Computed values

Within r2SCAN on r2SCAN+rVV10 geometries, a surface Ti atom (bonded to 6 O; 1.5 Å below the adsorbate-free surface's top heavy atom; Ti-O 1.83 to 2.18 Å) beside intact adsorbed ZrCl4 on hydroxylated anatase TiO2(001) at a terminal OH coverage of 4.7 nm⁻² (coverage 0.78 per nm²) (remark: the real surface's full reconstruction is left out) is found to have a Bader charge of Ti (ground state) of 2.32 e.